HSE06 on r2SCAN geometries gives a Ga atom (bonded to 4 O at 1.81 to 1.85 Å) in indium gallium oxide (amorphous, 3 In per 1 Ga) (defect-free, quenched sample 5) (remark: such values missed their lab check; a learned potential made the glass; the sign means little, as η is near 1) a quadrupole coupling C_Q of ⁷¹Ga of -13.4 MHz.

LAK on r2SCAN geometries predicts that a Ga atom (bonded to 4 O; to 5 O without the defect; 2.33 Å from the defect) at an O vacancy (charge +2; the missing O was bonded to 2 In and 2 Ga; nearest metals Ga at 2.3 Å, Ga at 2.3 Å, In at 2.4 Å, In at 2.4 Å and In at 3.6 Å) in indium gallium oxide (amorphous, 2 In per 1 Ga) (remark: such values missed their lab check; a learned potential made the glass) has a quadrupole coupling C_Q of ⁷¹Ga of 19.5 MHz.